Calculated properties

Task: estimate the GGA-PBEsol result for the band of the scissor of PH2 bonded to Si (one mode per cell) at the reacting site after the step PH3(g) → PH2* + H* (at two neighbouring top atoms (bare Si and bare Si)) on otherwise H-terminated Si(111) (1.2 nm² supercell) (remark: not checked against measurements; the product may have lower forms).
Answer: IIR per cell (E ⊥ surface) 2.1 km/mol